Compound	Symmetry	Case	Theory	Result
tetragonal promethium yttrium silicide Pm2YSi2	P4/mbm, No. 127	compare: mixture	LDA against the same mixture relaxed again	energy above the competing phase assemblage in the local-density approximation -56 meV atom⁻¹
MgF2(110)/SrAu2O4(112) heterostructure	-	-	r²SCAN+rVV10 with HSE06 band edges	valence band offset ΔEv (positive if lower in SrAu2O4) -3.34 eV; conduction band offset ΔEc (positive if lower in SrAu2O4) 3.16 eV
hexagonal Y3Rh2Cd3 intermetallic	P-62m, No. 189	-	r2SCAN meta-GGA	bulk modulus B0 81 GPa
Cs2TeBr6(111)/TlI(001) heterostructure	-	-	r²SCAN+rVV10 with HSE06 band edges	valence band offset ΔEv (positive if lower in TlI) -0.982 eV; conduction band offset ΔEc (positive if lower in TlI) -0.795 eV